Calculated properties

Crystal  Symmetry  Case  Method  Result
CoNiSi4  R-3m  neutral Si-on-Ni antisite, 24-atom cell  LDA  density of states within about 0.4 eV of the Fermi energy 0.272 states/eV per atom
HfTi5N6  P-3m1  -  PBEsol  unit-cell edge length a 3.014 Å; lattice parameter c 14.73 Å